Calculated properties

Crystal, Space group, Case, Theory, Result
CNbTa, Cm, -, HISS, V/N 13.7 Å3/atom
Sn5Pb2Si3, R3m, -, r2SCAN meta-GGA, average DOS within approximately ±0.2 eV of the Fermi level 0.325 states/eV per atom
AlGaLiZn2, I-4m2, -, HISS, average DOS within approximately ±0.2 eV of the Fermi level 0.319 states/eV per atom
PbS2Se2Sn2Zn, Cm, -, HSE06 hybrid DFT, orientationally averaged effective hole mass (harmonic average) 0.354 m₀; maximum phonon frequency at Γ (simulation cell) 265.1 1/cm; alloy formation enthalpy from the Cm parent compounds PbSn2ZnS4 and PbSn2ZnSe4 6.084 meV atom⁻¹
N3TaV2, R32, -, MS-B86bl, average DOS within approximately ±0.2 eV of the Fermi level 0.083 states/eV per atom
GeSi6Sn, Pmm2, +4.5% [010]/[001] shear strain, SevenNet-0 (machine-learned potential), lowest zone-centre optic mode frequency (negative when imaginary) 78.37 1/cm
Li2MgSe4Ti, I-4, -, r2SCAN meta-GGA, static k value 8.3
As4GeHgMgSi, I-4, -, HSE06 hybrid DFT, E_form -0.22 eV per atom